DFT results

Formula & Symmetry & Case & Functional & Remark & Result & measured \\
\hline
MoV$_3$O$_8$ & C2/m & - & PBEsol & - & near-Fermi-level density of states (DOS, window half-width ≈ 0.4 eV) 0.599 states/eV per atom; spin polarisation near the Fermi level 35.98 %; max. atomic spin moment m$_s$ 0.891 μB & - \\
NbW$_3$Se$_8$ & Imm2 & applied [001]–[010] shear of +4.5% & LDA & doubtful & near-Fermi-level density of states (DOS, window half-width ≈ 0.4 eV) 0.261 states/eV per atom & - \\
SnSi$_{11}$ & P3m1 & biaxially strained by -2.25% in the (0001) plane & GFN1-xTB (tight binding) & - & near-Fermi-level density of states (DOS, window half-width ≈ 0.4 eV) 0.135 states/eV per atom; strain energy per atom 12.53 meV atom⁻¹; half-trace of the in-plane stress tensor (compression negative) -3.806 GPa & - \\
GeCO$_4$ & P4/nbm & - & PBE & doubtful & near-Fermi-level density of states (DOS, window half-width ≈ 0.4 eV) 0.384 states/eV per atom & - \\
InB$_5$N$_3$P$_3$ & P3m1 & - & rev-vdW-DF2 & doubtful: the k-mesh, or the interpolation on it, may be too coarse & near-Fermi-level density of states (DOS, window half-width ≈ 0.4 eV) 0.096 states/eV per atom & - \\
WTi$_2$VO$_8$ & C2/m & biaxially strained by -0.5% in the (010) plane & PW91 & - & near-Fermi-level density of states (DOS, window half-width ≈ 0.4 eV) 0.500 states/eV per atom; spin polarisation near the Fermi level 44.78 %; max. atomic spin moment m$_s$ 1.745 μB & - \\
Mg$_5$CuO$_6$ & C2/m & - & PBE & - & near-Fermi-level density of states (DOS, window half-width ≈ 0.4 eV) 0.190 states/eV per atom; spin polarisation near the Fermi level -83.33 %; max. atomic spin moment m$_s$ 0.595 μB & - \\
Ta6NbC7 & R-3m & at 6 GPa & RPBE & - & near-Fermi-level density of states (DOS, window half-width ≈ 0.4 eV) 0.303 states/eV per atom & - \\
ordered FeSn$_{0.25}$Ge$_{1.75}$ & Amm2 & biaxially strained by -2% in the (100) plane & LDA & - & near-Fermi-level density of states (DOS, window half-width ≈ 0.4 eV) 0.596 states/eV per atom; spin polarisation near the Fermi level -34.48 %; max. atomic spin moment m$_s$ 1.315 μB & - \\
B2 MnAu & Pm$\bar{3}$m & - & WC & - & near-Fermi-level density of states (DOS, window half-width ≈ 0.4 eV) 0.591 states/eV per atom; max. atomic spin moment m$_s$ 3.919 μB & MnAu (phase not stated): ordered moment = 4.6 μB (for Mn, neutron diffraction) \\
HfVNb$_2$Si$_8$ & Imm2 & - & PBEsol & - & near-Fermi-level density of states (DOS, window half-width ≈ 0.4 eV) 0.450 states/eV per atom & - \\
C14 ScFe2 & P63/mmc & spins ferromagnetic & LDA & - & near-Fermi-level density of states (DOS, window half-width ≈ 0.4 eV) 1.013 states/eV per atom; spin polarisation near the Fermi level 0.84 %; max. atomic spin moment m$_s$ 1.356 μB & - \\
Ta$_3$VTe$_8$ & P3m1 & - & PBE+D3(BJ) & - & near-Fermi-level density of states (DOS, window half-width ≈ 0.4 eV) 0.670 states/eV per atom; spin polarisation near the Fermi level -5.94 %; max. atomic spin moment m$_s$ 0.805 μB & - \\
Nb$_2$MoReS$_8$ & Pmm2 & -0.8% strain applied along the [100] axis & PBE+D3(BJ) & - & near-Fermi-level density of states (DOS, window half-width ≈ 0.4 eV) 0.247 states/eV per atom; strain energy per atom 0.811 meV atom⁻¹; uniaxial tensile stress (negative in compression) -1.667 GPa & - \\
ordered Hf$_{0.375}$Zr$_{0.625}$N & P$\bar{6}$m2 & -1.5% strain applied along the [0001] axis & r2SCAN & - & near-Fermi-level density of states (DOS, window half-width ≈ 0.4 eV) 0.225 states/eV per atom; strain energy per atom 4.727 meV atom⁻¹; uniaxial tensile stress (negative in compression) -8.160 GPa & - \\
jacutingaite-type Pd$_2$HgSe$_3$ & - & - & PBE & - & near-Fermi-level density of states (DOS, window half-width ≈ 0.4 eV) 0.239 states/eV per atom & - \\
TaMn$_6$Al$_3$As$_3$ & P$\bar{6}$m2 & - & PBEsol & - & near-Fermi-level density of states (DOS, window half-width ≈ 0.4 eV) 0.677 states/eV per atom; spin polarisation near the Fermi level 6.53 %; max. atomic spin moment m$_s$ 1.950 μB & - \\
RuFe$_2$Pd & P4/mmm & P = 8 GPa & PBE & doubtful & near-Fermi-level density of states (DOS, window half-width ≈ 0.4 eV) 1.255 states/eV per atom; max. atomic spin moment m$_s$ 2.708 μB & - \\
NbW2ReSe8 & P3m1 & - & PBE & - & near-Fermi-level density of states (DOS, window half-width ≈ 0.4 eV) 0.381 states/eV per atom; spin polarisation near the Fermi level 12.94 %; max. atomic spin moment m$_s$ 0.473 μB & - \\
PdCo & R$\bar{3}$m & biaxially strained by -0.75% in the (0001) plane & r2SCAN & not the ground state & near-Fermi-level density of states (DOS, window half-width ≈ 0.4 eV) 1.228 states/eV per atom; max. atomic spin moment m$_s$ 2.081 μB & unstrained PdCo (phase not stated): ordered moment = 2 μB (for Co, neutron diffraction) \\
WO2 & Pa-3 & on the lattice of SnO2 & PBEsol & - & near-Fermi-level density of states (DOS, window half-width ≈ 0.4 eV) 1.113 states/eV per atom; G$_{VRH}$ 52.60 GPa; polycrystalline Young's modulus (Hill) 145.4 GPa; second-order elastic constant C$_{11}$ 283.6 GPa; second-order elastic constant C$_{12}$ 165.9 GPa; second-order elastic constant C$_{44}$ 48.81 GPa & - \\
ordered PtGe$_{0.25}$Si$_{0.75}$ & Pmc2$_1$ & -2% strain applied along the [010] axis & PBE & doubtful: the average over energy may be far from the value at the Fermi level itself, and can even change the other way & near-Fermi-level density of states (DOS, window half-width ≈ 0.4 eV) 0.258 states/eV per atom & - \\
gray antimony (Sb) & - & - & RPBE & doubtful & near-Fermi-level density of states (DOS, window half-width ≈ 0.4 eV) 0.167 states/eV per atom & - \\
Co$_2$Ge & Pnma & biaxially strained by +1% in the (010) plane & vdW-DF2 & - & near-Fermi-level density of states (DOS, window half-width ≈ 0.4 eV) 0.999 states/eV per atom; spin polarisation near the Fermi level -26.18 %; max. atomic spin moment m$_s$ 0.668 μB & - \\